crystal & space group & case & theory & remark & vacuum work function [eV] \\
\hline
Ir$_{2}$Hf$_{2}$Ca & I4/mmm, no. 139 & (100)-oriented surface, 8.8 Å thick layer & HSE06 & - & 3.35 \\
Ru4RhAl5 & - & (110) film, about 9 Å thick ({310} on the underlying cubic axes), with Pt for the outermost Al & HSE06 & - & 4.62 \\
Pt$_{4}$Rh$_{4}$W & I4/mmm, no. 139 & (001)-oriented surface, 5.8 Å thick layer & r²SCAN & - & 5.16 \\
AlCoIr$_{2}$ & P3m1, no. 156 & (11$\bar{2}$0)-oriented surface, 5.4 Å thick layer & PBEsol & - & 4.71 \\
Bi$_{3}$Y$_{6}$TeSe$_{2}$ & C2/m, no. 12 & (010)-oriented surface, 6.4 Å thick layer & r²SCAN & - & 3.23 \\
Zn$_{6}$IrCa$_{2}$ & P$\bar{3}$m1, no. 164 & (10$\bar{1}$0)-oriented surface, 9.6 Å thick layer & r²SCAN & - & 2.89 \\
ordered Hf$_{0.4}$Zr$_{0.6}$C & C2/m, no. 12 & (100)-oriented surface, 19.0 Å thick layer & HISS & - & 3.62 \\
Zr$_{2}$AsN & - & (110)-oriented film, film thickness ~8 Å, {100}-oriented with respect to the parent cubic axes, C in place of the outermost As & AM05 & - & 2.66 \\
In$_{3}$AsSb$_{2}$ & C2/m, no. 12 & (010)-oriented surface, 8.9 Å thick layer & PBEsol & - & 4.34 \\
RhRuMgSi & F$\bar{4}$3m, no. 216 & (110)-oriented surface, 8.4 Å thick layer & LDA & - & 4.58 \\
SrPdCuGe2 (100) surface & I-4m2 & d_slab = 8.6 Å & r²SCAN+SOC & - & 3.90 \\
TiTaCN & R3m & (11-20) surface, 7.7 Å film & optB88-vdW & - & 3.91 \\
Sc$_{4}$GeS$_{3}$ & - & (100)-oriented film, ~8 Å thick & HSE12 & doubtful: this k-mesh is coarse for a metal & 3.02 \\
Fe2CoNi3 & Cmmm & (100) surface, 3.5 Å film & PBEsol & - & 4.71 \\
trinickel silicide (Ni$_{3}$Si) & I4/mmm, no. 139 & (100)-oriented surface, 7.0 Å thick layer & r²SCAN+rVV10 & - & 4.84 \\
Pt$_{2}$Y$_{7}$Se$_{2}$ & Imm2, no. 44 & (010)-oriented surface, 22.6 Å thick layer & PBEsol & - & 3.63 \\
PdTi$_{2}$Si$_{2}$ & P4/mbm, no. 127 & (100)-oriented surface, 6.2 Å thick layer & PBEsol & - & 3.85 \\
ZnSrBa$_{2}$ & - & (110)-oriented film, approximately 8 Å thick, with Rb on the outermost Ba sites & PBEsol & - & 2.20 \\
Yb3AuIn3Ge2 & P-62m & (10-10) surface, 18.9 Å film & PBEsol & - & 3.27 \\
Mg2MnI6 & - & neutral Mn vacancy in a sheet, 36-atom cell & optPBE-vdW & - & 6.20 \\
InAgLaSr & F$\bar{4}$3m, no. 216 & (110)-oriented surface, 5.5 Å thick layer & r²SCAN+SOC & - & 2.91 \\
Rh$_{5}$Ta$_{4}$ & - & (100)-oriented film, film thickness ~8 Å, {110}-oriented with respect to the parent cubic axes, Cu in place of the outermost Rh & PBEsol & - & 4.38 \\
SnGeSe3 & P-31m & sheet, 1 layer & HSE06 & - & 5.35 \\
AgPt & P$\bar{3}$m1, no. 164 & (0001)-oriented surface, 9.5 Å thick layer & HSE06 & - & 4.60 \\